Crystal, Space group, Case, Functional, Result
NiRhSc2, "P4/mmm, #123", -, LDA, atomic volume 15.2 Å^3/atom
Ti8CN, "Fm-3m, #225", -, GGA-PBEsol, atomic volume 14.3 Å^3/atom
Na3LiTe2, P-4m2, -, PBEsol on HSE06 bands+SOC, direction-averaged μe at room temperature 107.0 cm² V⁻¹ s⁻¹; electron mobility perpendicular to the c axis at room temperature 104.6 cm² V⁻¹ s⁻¹; electron mobility along the c axis at room temperature 111.6 cm² V⁻¹ s⁻¹
AgCu2AuSn2, I4mm, -, PET-OMat-S (machine-learned potential), lowest ω_opt(Γ) (< 0 if imaginary) 49.48 cm^-1
Sr2PdIn3, Cm, -, r²SCAN, electron-phonon resistivity at 300 K 30.0 micro-ohm cm
AuAgLa2Ba2Se2Te4, "Amm2, #38", keeping the Ba2Y2AgAuSe2Te4 lattice, HSE, calculated energy band gap 1.26 eV
ZnMgSrSi2, "I-4m2, #119", -, OFR2, atomic volume 20.3 Å^3/atom
ordered Cd0.2Zn0.8Se0.2Te0.8, "R3m, #160", +1.2% (10-10) biaxial strain, HSE, atomic volume 29.4 Å^3/atom
Al3ZnY2, "P3m1, #156", -, HSE, calculated energy band gap 0.00 eV
MgLiNaTe2, "I-4m2, #119", -, GGA-PBEsol, conduction-band effective mass 0.18 m0
GaMn, "Cmcm, #63", shear strain of +2.4% between the [100] and [010] directions, PBEsol+DMFT, maximum long-time d-shell magnetic moment in the paramagnetic phase 3.134 Bohr magnetons; largest instantaneous d-shell magnetic moment 3.381 Bohr magnetons
TiHf2S6, "P-3m1, #164", -2% (0001) biaxial strain, rVV10, lowest ω_opt(Γ) (< 0 if imaginary) -68.35 cm^-1